{"formula": "Ge7C", "sg": "P-43m", "xc": "TPSS", "remark": "doubtful: it includes the strain energy of another functional's geometry", "enthalpy of mixing ΔH_mix with respect to pure Fd-3m carbon and Fd-3m germanium [meV per atom]": 292.1}
{"formula": "GeC7", "sg": "P-43m", "xc": "PBE", "enthalpy of mixing ΔH_mix with respect to pure Fd-3m carbon and Fd-3m germanium [meV per atom]": 718.7}